Simulation summary

amorphous SiO2 after drying, with exposed, strained Si and a free OH coverage of 1.4 per nm², reaction MoCl5 → MoCl4* + Cl* at a full inhibitor layer of butanethiol (bound by BuSH → C4H9S* + H*; 0.7 per nm²), cell footprint 1.45 nm², gas pressure set to 10 Pa by transition-state theory on r2SCAN+rVV10 (remark: not checked against measurements; one patch of a glass that a learned potential made; the slab has a lower form; with estimated vibrations) → Arrhenius parameter Ea for the rate constant from the adsorbed state at 400 °C 1.01 eV, log10 of the frequency factor for reaction of the adsorbed molecule in s⁻¹ at 400 °C 13.2, common logarithm of the forward reaction rate coefficient (per second, from the adsorbed state) at 400 °C 5.7, log10(k_−1/s⁻¹) for the reverse step at 400 °C 2.3, lg(rf / s⁻¹) per site, reverse reaction excluded, T = 400 °C -2.2
Mo(110)-(2×1)-O (θ = 1/2, 3-fold hollow sites), O atom (bonded to C and Hf, and to Mo of the surface) of intact adsorbed Hf(OMe)4, adsorbate coverage of 0.89 per nm² by PBEsol ΔSCF on r2SCAN+rVV10 geometries (remark: its lab check passed, but had no case like this) → O 1s core-level binding energy relative to EF (calibrated against one experimental peak) 531.64 eV